When Ni3PdTi2HfP4 (#6) (at p = 6 GPa) is calculated with DFT (PBEsol), the average volume per atom is 13.5 A^3/atom. We ran HSE06+D3(BJ) on C46H26Br6N8O12 (#2) (at p = 3 GPa) and found that its average volume per atom is 9.9 A^3/atom. We ran vdW-DF-cx on TaYMgSrO6 (#216) and found that its average volume per atom is 12.3 A^3/atom. We ran DFT (PBEsol) on the Nd-Pd-Pb compound NdPd2Pb2 (#139) (remark: not the ground state) and found that its average volume per atom is 24.1 A^3/atom.